- silicon, Zn$_{\mathrm{Si}}$-Fe$_{\mathrm{i}}$ pair, charge 0, spin 2, about Cs symmetry, nucleus: Si with 4 Si at 2.36 to 2.40 Å and 1 Fe at 2.91 Å, 2.91 Å from the atom with the most spin, mean of 2 alike: HSE06 (remark: the isotropic part lacks core polarization) isotropic part of the ²⁹Si hyperfine tensor -6.49 MHz, A$_{dip}$(²⁹Si) (A∥ = A$_{iso}$ + 2A_dip) -0.57 MHz